{"formula": "wurtzite silicon carbide(101̄0) slab", "case": "13.3 Å film, hydrogen-capped", "xc": "LDA", "ionization potential [eV]": 5.06}
{"formula": "BiZnHgBr", "sg": "P3m1", "xc": "PBE", "mean atomic volume [Å^3/atom]": 35.4}